At the r2SCAN+rVV10//rev-vdW-DF2 level, CH2 on Rh(111) with 1.9 preadsorbed MeCp ligands per nm² (1.57 nm² surface supercell) (remark: the same calculation in rev-vdW-DF2 missed its lab check on clean surfaces; the slab's lower magnetic state isn't used) shows a formation energy (against CH4(g) and H2(g)) of 0.75 eV.